Calculations on the midpoint of the 1/3[1-100](0001) slip path in Ru (No. 194) (in a short supercell) with r²SCAN (remark: rough) yield an expansion normal to the fault plane of 0.10 angstrom.

With ωB97M-V/SMD//B3LYP-D4, we obtain for the reaction in which OH⁻ cleaves the Zr–N bond of Zr(OH)<sub>3</sub>-NHZr(OH)<sub>3</sub>, a model fragment of an oxidised zirconium nitride surface, in an aqueous medium (3 further explicit waters, etchant at 1 mol/L, hydrolysis) (remark: this method missed its lab check; the change with temperature is unreliable; rough, as its top isn't a saddle; the metal has fewer neighbors than in many solids, so may react far more easily than its film; the metal may hold too few waters; ωB97M-V's barriers on metals are below measured ones; forms with a further bridge, which can be much lower, were left out) a Gibbs free energy barrier at 80 °C (largest rise from the reactants or any preceding minimum) of 44.5 kJ mol⁻¹ and a log10 of the reaction rate per bond in 1/s from the Eyring equation at 80 °C with 1 M etchant of 6.3.

Calculations on the dissociation of an isolated TiF<sub>3</sub>(NH<sub>2</sub>) molecule into TiF<sub>2</sub>(NH<sub>2</sub>) and F⁻ upon capture of a free electron with ωB97M-V//ωB97X-D3(BJ) (remark: not checked against measurements) yield a thermodynamic threshold (T = 0 K) of 2.30 eV.

With HSE06, we obtain for V<sub>3</sub>GeN (No. 63) (r2SCAN structure, axes a < c < b) (remark: a lower, magnetic state may exist) a ballistic conductance per unit area across the (111) plane of 0.563 ×10¹⁵ S/m².

With rev-vdW-DF2//r2SCAN+rVV10, we obtain for H adsorbed on the clean a-InGaZnO<sub>4</sub> surface (coverage 0.86 per nm²) (remark: not checked against measurements; a self-trapped state could be lower; the gap nearly closes, so it's sensitive to the cell and method; one small patch, and a learned potential made the glass) a binding energy to the surface (negative if bound) of -3.16 eV and a ΔE<sub>ads</sub> relative to ½ H<sub>2</sub>(g) of -0.74 eV.

With B2GP-PLYP-D3(BJ)//ωB97X-D3(BJ), we obtain for electron-impact ion-pair formation from gas-phase TeO<sub>2</sub>(OH)<sub>2</sub> yielding rearranged TeO<sub>2</sub>(OH)⁺ and the OH⁻ anion (remark: not checked against measurements) a thermodynamic threshold (T = 0 K) of 10.38 eV.

With rev-vdW-DF2, we obtain for MoO2(acac)2 adsorbed on Mo(111) (acac: acetylacetonate) (remark: some starts fell apart, so it may be short-lived) a d<sub>min</sub>(Mo_ads-Mo_surf) of 2.72 angstrom, a shortest C-Mo distance (adsorbate C, surface Mo) of 2.31 angstrom, a shortest H-Mo distance (adsorbate H, surface Mo) of 2.09 angstrom, a shortest O-Mo distance (adsorbate O, surface Mo) of 1.85 angstrom, a max. C-H bond length (adsorbate) of 1.16 angstrom and a maximum C-C bond length within the adsorbate of 1.51 angstrom.

Calculations on dissociative electron ionisation of an isolated SiF(SH) molecule giving neutral Si(SH), F⁺ and 2 outgoing electrons with r2SCAN-D4//ωB97X-D3(BJ) (remark: not checked against measurements) yield a thermodynamic threshold (T = 0 K) of 23.53 eV.

With ωB97M-V//ωB97X-D3(BJ), we obtain for gaseous BMe(NH2)2 (name: diamino(methyl)borane) (remark: not checked against measurements) an adiabatic ionization potential of 9.11 eV.

Calculations on the reaction MoO2Cl2 → MoO2Cl* + Cl* on HfO<sub>2</sub>(-111) (monoclinic, hydroxylated, terminal OH 2.3/nm², bridging OH 2.3/nm²) (1.31 nm² cell, gas at 10 Pa) with transition-state theory on HSE06-D3(BJ)//r2SCAN+rVV10 (remark: r2SCAN+rVV10 missed its lab check on sticking probabilities; no saddle was found; other bonds change too; the product can fall back, so it assumes a further step that takes 1 s) yield a log10 of the net rate per site in s⁻¹ at 150 °C, ignoring competing reactions of -0.7, a log10 of the net rate per site in s⁻¹ at 250 °C, ignoring competing reactions of -0.3, a log10 of the net rate per site in s⁻¹ at 350 °C, ignoring competing reactions of -0.1 and a log10 of the net rate per site in s⁻¹ at 450 °C, ignoring competing reactions of 0.1.

With rev-vdW-DF2//r2SCAN+rVV10, we obtain for CO adsorbed on amorphous SiO2 with 2.1 OSiMe3 and 2.1 OH per nm² (coverage 0.69 per nm², intact) (remark: not checked against measurements; one small patch, and a learned potential made the glass; the surface is metastable, as it has a lower form; at best metastable, as a reacted form is lower in r2SCAN+rVV10) a binding energy to the surface (negative if bound) of -0.17 eV.

With r2SCAN+rVV10, we obtain for antipolar orthorhombic (Pbca) HfO2 with Ce on 12.5% of the cation sites, with the dopants filling adjacent cation planes in turn, normal to the polar phase's c axis (stress-free, Hf28Ce4O64 cell) (remark: not checked against measurements) a computed E<sub>gap</sub> (counting any defect levels) of 2.41 eV.

With PBEsol ΔSCF on HSE06 geometries, we obtain for the mean line of the regular O atoms inside the amorphous SiO2 on the channel's lower face in a stack of HfO<sub>2</sub>/SiO<sub>2</sub> on a (110)-oriented silicon substrate (remark: one small model of the interface; includes this model's interface dipole) a Si-VBM-referenced O 1s binding energy E<sub>b</sub> with single-line calibration to experiment of 532.25 eV.

Calculations on slip by [001] on (010) in TiO2 (P42/mnm) (between atomic planes 0.90 Å apart) with HSE06 on r2SCAN geometries (remark: not checked against measurements; the crystal is soft or unstable, so it depends on the cell's height) yield an unstable stacking energy, atoms relaxed laterally as well as along the fault normal of 1675 mJ/m².

With r²SCAN, we obtain for a regular Hf-O bond near the interface of amorphous HfO2 on amorphous InGaZn4O7 (0.9 Å into the amorphous HfO2 from interface 1, total charge 0, reaction: Hf-O + H2 → Hf-H + H-O) (remark: one path at one site in one model; the reactants have a lower arrangement; only H's modes are counted; not checked against measurements) a zero-point vibrational energy (ZPVE) correction to the forward barrier height, with H of -0.057 eV, a change in forward barrier height due to zero-point energy, deuterated of -0.040 eV, a zero-point shift of the backward barrier, protium of -0.096 eV, a ZPVE correction to the reverse reaction barrier with D of -0.068 eV, a ΔE<sub>ZPE</sub> (reaction, H) of 0.039 eV and a ΔZPE of reaction for D of 0.028 eV.

Calculations on LuSi (No. 63) with r²SCAN yield an a-axis lattice constant of 4.1351 angstrom, a b lattice parameter of 10.2317 angstrom and a c of 3.7484 angstrom. Experiment gives it a = 4.15, c = 3.75 Å (on the paper's own axes).

With r²SCAN, we obtain for an O atom (bonded to 3 In; 3.97 Å from the defect) at an O vacancy (charge +2; the missing O was bonded to 4 In and 1 Ga; nearest metals Ga at 2.2 Å, In at 2.2 Å, In at 2.4 Å, In at 2.5 Å and In at 2.6 Å) in a-In-Ga-O (cation ratio In:Ga = 3:1) (remark: not checked against measurements; a learned potential made the glass; includes a lasting rearrangement of the glass; without the cell's charged background, about 0.2 eV higher per unit of positive charge; with the core hole its sign may differ) an initial-state ΔBE(O 1s) vs. the O mean in the defect-free film of -0.18 eV and an O 1s BE shift (initial state only, same atom, defective minus pristine) of 0.10 eV.

With r2SCAN+rVV10, we obtain for GeH4 adsorbed on amorphous Si<sub>2</sub>N<sub>2</sub>O surface terminated with 1.7 NH<sub>2</sub>, 3.4 OH and 3.4 NH groups per nm² (1.18 nm² cell) (remark: not checked against measurements; one patch of a glass that a learned potential made; the slab has a lower form) an adsorption energy for molecular (undissociated) adsorption, negative if favorable of -0.30 eV.

With optB88-vdW//rev-vdW-DF2, we obtain for TiI<sub>2</sub>* decomposition to TiI* + I* on the Si termination of C49-TiSi<sub>2</sub>(021) in the a < c < b cell setting (remark: the same calculation in rev-vdW-DF2 missed its lab check) a forward barrier E<sub>a</sub>,fwd, referenced to the adsorbed reactant of 0.41 eV.

With RPBE//rev-vdW-DF2, we obtain for SiF<sub>2</sub>I_ads → SiF<sub>2</sub>_ads + I_ads on silicon-terminated CoSi<sub>2</sub>(111) (remark: not checked against measurements) a ΔE of reaction with adsorbates at infinite separation of -0.22 eV.

Calculations on a 4-layer stack of BN in Ab Bc Ab Ba stacking (sites lettered from the bottom, anions in capitals) with rev-vdW-DF2 (remark: not checked against measurements) yield an a (fixed at the monolayer value) of 2.509 angstrom, an interlayer binding energy per interface of 21.10 meV/Å^2, an out-of-plane potential difference (top minus bottom, in vacuum) of -4.1 mV and an OOP 2D polarization (positive when pointing up) of -0.036 pC/m.

With harmonic transition-state theory on r2SCAN+rVV10//rev-vdW-DF2, we obtain for CH<sub>2</sub>CHCH<sub>2</sub>(a) → CH<sub>2</sub>CHCH(a) + H(a) on the Co(0001) facet (remark: the same calculation in rev-vdW-DF2 missed its lab check on barriers) a log₁₀ of the forward rate constant k<sub>f</sub> (s⁻¹) at 200 °C of 6.8, a log₁₀ of the forward rate constant k<sub>f</sub> (s⁻¹) at 300 °C of 7.9, a log₁₀ of the forward rate constant k<sub>f</sub> (s⁻¹) at 400 °C of 8.7 and a 300 °C reverse rate constant per site at unit coverages, log10(k/s⁻¹) of 8.0.

With LAK, we obtain for La replacing Ti in the TiN(001)/m-HfO<sub>2</sub>(010)/TiN(001) MIM stack (1.0 Å from the electrode's outer plane at interface 1, at a site bonded to 5 N + 1 O, 9.4×10¹³ per cm²) (remark: one site in one model; includes a wider rearrangement of the stack; only its sign was checked against measurements) a ΔΦ<sub>e</sub>, positive for increasing effective work function of -0.13 eV.

Calculations on the gas-phase dissociative electron attachment e⁻ + AlMe(PH3) → Al(PH3) + CH3⁻ with r2SCAN-D4//ωB97X-D3(BJ) (remark: not checked against measurements) yield a thermodynamic threshold (T = 0 K) of 2.62 eV.